DFT results

Calculations on La3Ge2S8Cl (C2/c) with DFT-r2SCAN yield a ΔEf of -1.7 eV atom⁻¹. Calculations on Y9Mg4Co (P63/mmc) with DFT-r2SCAN yield an average volume per atom of 28 Å3/atom. Calculations on C4H6AgN3 (I-42d) with r2SCAN+rVV10 yield a C–H nearest-neighbor distance of 1.09 Å, a C–N nearest-neighbor distance of 1.33 Å and an Ag–N nearest-neighbor distance of 2.15 Å. Calculations on RbAl2Br8 (C2/m) with r2SCAN+rVV10 yield a N_3p(EF) of Al in states/(eV·Al atom) of 0.007 and a N_4p(EF) of Br in states/(eV·Br atom) of 0.39. Calculations on Sc3Au2Zn9 (Immm) with DFT-r2SCAN yield a D(EF) of 0.49 per eV per atom. Calculations on La2Pd6B (R-3m) with DFT-r2SCAN yield a Pd–B nearest-neighbor distance of 2.20 Å and a La–Pd nearest-neighbor distance of 2.95 Å. Calculations on Sc3Zr3IrTe2 (P-62m) with DFT-r2SCAN yield a bulk modulus B0 of 98 GPa. Calculations on BaFe2As2 (I4/mmm) with DFT-r2SCAN yield a real dielectric function ε1(633 nm) of 5.7 and an imaginary part of the dielectric function at 633 nm of 16.